Q: What does r²SCAN+rVV10 give for Rb3Mo2Br9 (R3m)?
A: The D_calc is 4.37 g cm⁻³ and the atomisation energy per atom is 3.31 eV/atom.

Q: What does r2SCAN give for HgInPd₂ (No. 221)?
A: The D_calc is 12.57 g cm⁻³, the energy relative to competing phases is 35 meV atom⁻¹, the atomisation energy per atom is 3.17 eV/atom and the total DOS at the Fermi energy is 0.33 per eV per atom.

Task: estimate the r2SCAN result for cobalt(III) bromide (No. 36).
Answer: D_calc 3.82 g cm⁻³ and atomisation energy per atom 2.63 eV/atom

Task: estimate the r2SCAN result for Ca₅Sn₃ (No. 193).
Answer: D_calc 3.58 g cm⁻³, energy relative to competing phases 47 meV atom⁻¹, atomisation energy per atom 3.24 eV/atom and total DOS at the Fermi energy 0.76 per eV per atom

Task: estimate the PBE result for Mg₂NiSn (No. 194).
Answer: D_calc 4.69 g cm⁻³, atomisation energy per atom 2.79 eV/atom and total DOS at the Fermi energy 0.43 per eV per atom

Task: estimate the r²SCAN+rVV10 result for Cl₆MgPd (No. 146).
Answer: D_calc 3.09 g cm⁻³, energy relative to competing phases -37 meV atom⁻¹ and atomisation energy per atom 3.00 eV/atom

Task: estimate the r²SCAN+U result for FeMnO₃ (No. 9).
Answer: D_calc 5.17 g cm⁻³ and energy relative to competing phases 29 meV atom⁻¹
Experimentally, FeMnO3 (bixbyite, Ia-3) has a density of 4.945 g/cm³.

Q: What does r2SCAN give for Fe₂MnS₄ (No. 5)?
A: The D_calc is 3.10 g cm⁻³, the energy relative to competing phases is 94 meV atom⁻¹ and the atomisation energy per atom is 4.10 eV/atom.

Q: What does r²SCAN+rVV10 give for MgNNa (No. 129)?
A: The D_calc is 2.53 g cm⁻³, the energy relative to competing phases is 81 meV atom⁻¹ and the atomisation energy per atom is 3.06 eV/atom.

Task: estimate the r²SCAN+U result for MnSi(BO3)2 (R-3).
Answer: D_calc 3.84 g cm⁻³ and energy relative to competing phases 59 meV atom⁻¹

Q: What does r2SCAN give for NNaSr (No. 129)?
A: The D_calc is 4.04 g cm⁻³ and the atomisation energy per atom is 2.75 eV/atom.

Task: estimate the r2SCAN result for CaN₄P₂ (No. 82).
Answer: D_calc 3.12 g cm⁻³, energy relative to competing phases -189 meV atom⁻¹ and atomisation energy per atom 5.00 eV/atom